DFT results

compound	space group	functional	remark	Pugh's ductility index (B/G)	longitudinal sound velocity v_L [km/s]	transverse acoustic velocity [km/s]	Debye sound velocity v_D [km/s]	Debye characteristic temperature [K]	minimum lattice thermal conductivity κ_min [W/mK]
NO₃Tl-III	Pnma	r²SCAN	-	2.71	2.69	1.34	1.50	181	0.49
GaBF4	Pnma	r²SCAN	-	1.91	2.63	1.46	1.63	201	0.53
CoSnF6	R-3	r2SCAN+U	-	0.94	3.65	2.42	2.65	332	0.84
AgIn4GaSe8	P-42m	r2SCAN+rVV10	-	2.18	3.17	1.69	1.89	186	0.40
SbSe2	C2/m	r2SCAN+rVV10	-	1.93	2.84	1.57	1.75	171	0.36
trigonal Ba₃Bi₂O₉Zn	P3̄m1	r²SCAN	metallic, and in good metals electrons carry most of the heat	1.93	5.12	2.83	3.15	382	0.99
NiAl2O4	Imma	r2SCAN+U	-	1.90	9.24	5.14	5.73	811	2.5
CaCu2GeS4	I-42m	r²SCAN	-	3.87	4.80	2.11	2.38	259	0.67
tetragonal Co₃YZr₂	P4/mmm	r²SCAN	metallic, and in good metals electrons carry most of the heat	1.75	5.32	3.03	3.37	387	0.94
orthorhombic BiNbO₈Sc₂	Cmmm	r²SCAN	-	2.11	7.18	3.87	4.32	556	1.6
hexagonal Ba₃Fe₂O₉W	P6₃mc	r2SCAN+U	-	2.08	5.54	3.00	3.35	417	1.1
hexagonal Ga₃Ge₂IrLa₃	P6̄2m	r²SCAN	metallic, and in good metals electrons carry most of the heat	1.92	4.10	2.27	2.53	267	0.60
monoclinic Au₆SnY	C2/m	r²SCAN	metallic, and in good metals electrons carry most of the heat	6.28	2.98	1.08	1.22	136	0.40
La4Te7	P-42m	r2SCAN+rVV10	metallic, and in good metals electrons carry most of the heat	1.90	3.77	2.10	2.33	215	0.43
rhombohedral Ta₆V₇	R3̄m	r²SCAN	metallic, and in good metals electrons carry most of the heat	3.80	4.88	2.15	2.43	289	0.82
orthorhombic Ag₂Pd₂Sr₇	Imm2	r²SCAN	metallic, and in good metals electrons carry most of the heat	2.37	2.98	1.55	1.73	158	0.32
Na2Ca4ZrNbSi4O17F	P21	r²SCAN	-	1.76	7.38	4.20	4.67	594	1.6
Zr6RhSb2	P-62m	r²SCAN	metallic, and in good metals electrons carry most of the heat	1.83	5.31	2.99	3.32	354	0.81
orthorhombic Co₅Ti₆	Cmmm	r²SCAN	metallic, and in good metals electrons carry most of the heat	2.04	6.11	3.33	3.71	458	1.2
TaZn8	I4/mmm	r²SCAN	metallic, and in good metals electrons carry most of the heat	2.35	4.45	2.32	2.59	317	0.85
tetragonal BaCa₈Mg₄	I4/mmm	r²SCAN	metallic, and in good metals electrons carry most of the heat	2.38	4.12	2.14	2.39	212	0.41
BaMnTeO6	P312	r2SCAN+U	-	2.21	5.62	2.98	3.34	406	1.1
trigonal Mg₆Pd₂Zn	P3̄m1	r²SCAN	metallic, and in good metals electrons carry most of the heat	2.14	4.91	2.63	2.94	335	0.83
SrPd4In6	I-42m	r²SCAN	metallic, and in good metals electrons carry most of the heat	2.60	3.94	1.99	2.23	235	0.55